First-principles data

AgCuB2S2Se2 [C2]
functional: GGA-PBEsol
hole mass (harmonic mean over directions): 0.726 m_e
shear modulus (Hill average): 35.49 GPa
Young's modulus (Hill average): 95.44 GPa
highest zone-centre vibration of the computed cell: 642.4 cm⁻¹
energy of mixing from CuBSSe and AgBSSe in the I212121 structure: 25.88 meV/atom
Poisson's ratio (Hill average): 0.345

Pb3Sr2BaSe6 [C2/m]
functional: r²SCAN
hole mass (harmonic mean over directions): 0.380 m_e
highest zone-centre vibration of the computed cell: 147.8 cm⁻¹

ScYNa2S4 [P-3m1]
functional: MS-PBEl
remark: doubtful
hole mass (harmonic mean over directions): 0.606 m_e

CsRbSn2O3 [R-3m]
functional: r²SCAN+rVV10
hole mass (harmonic mean over directions): 0.239 m_e